Simulation summary

At the DFT-PBE level, the (100) surface plane of Al2GaAs3 (I-4m2, no. 119) (6.0 Å thin film) shows an electron affinity of 4.9 eV.

According to PET-OMat-S (machine-learned potential), Si substituting for Al in V3Al (Pm-3n) (1 in 8) has a substitution energy of -1.3 eV.

At the BLYP level, a neutral N monovacancy (VN) (site 1 of 4) in alpha-Si3N4 (P31c, no. 159) (28-atom supercell, N-rich conditions) (remark: doubtful: it includes the strain energy of another functional's geometry) shows a defect formation energy of 5.5 eV.

At the DFT-PBEsol level, the (11-20) surface plane of ordered PbS0.5Se0.5 (P3m1, no. 156) (4.2 Å thin film) shows a mean distance to the nearest neighbour of 2.739 Å, a distance between the film's outermost nuclei of 1.964 Å and a shortest distance between two atoms of 2.707 Å.